DFT results

When IrGe₂ (space group Pnnm) is calculated with r²SCAN+rVV10, the formation energy is -0.23 eV per atom.
We ran B3PW91 on Al₃PSb₂ (space group I4̄m2) (-3% isotropic strain within the (001) plane) and found that its calculated band gap is 1.79 eV.
We ran PBEsol on RhPt5 (space group Cmmm) (-1.5% biaxial strain in the (010) plane) and found that its lowest optical phonon at the zone centre (negative if imaginary) is 102.9 cm⁻¹.
We ran PET-OMat-S (machine-learned potential) on Al₃Pd₂Y (space group P6/mmm) and found that its formation energy is -0.85 eV per atom.